compound; space group; system; theory; remark; calculated bandgap energy [eV]
monoclinic GaCa2Se4; P2_1/c, monoclinic; using the Ba2GaSe4 cell parameters; DD-r2SCANH; -; 2.79
tetragonal KCsH2Cl4; I422, tetragonal; -; OFR2; -; 5.56
tetragonal BiNiPbF; P4/nmm, tetragonal; -; PBEsol; -; 0.00
monoclinic C4H10Cl2N6O4Zn; P2_1/c, monoclinic; under an applied pressure of 4 GPa; HSE06; -; 6.04
CaTiSiGeO7; P1; on the lattice of CaZrSiGeO7; HSE06; -; 4.44
orthorhombic BeSrSi; Pnma, orthorhombic; -; LDA; -; 0.00
hexagonal SnBiCu6; P-6m2, hexagonal; -; GAM; -; 0.00
rhombohedral Co3Fe3Mn2; R-3m, rhombohedral; -; r²SCAN; -; 0.00
monoclinic AuCl3; P2_1/c, monoclinic; -; evGW@r2SCAN; -; 4.45
cubic La2SbSe; Fd-3m, cubic; (001) plane strained biaxially by +2.4%, remaining dimensions unchanged; r²SCAN; -; 0.00
cubic RhAuCs2F6; Fm-3m, cubic; using the Cs2AgRhF6 cell parameters; HSE06; -; 2.86
UCo5Si3; P4/mmm; +2.25% biaxial strain in the (001) plane, other dimensions held; r²SCAN; doubtful; 0.00